Formula  Case  Method  Remark  ¹⁷O quadrupole coupling constant (C_Q) [MHz]
InGaZnO4 (amorphous, quench rate = 270 K/ps)  O atom (bonded to 1 In, 1 Ga and 1 Zn at 1.85 to 2.07 Å), quenched sample no. 3, free of defects  r2SCAN with semicore states  such values missed their lab check; a learned potential made the glass  4.76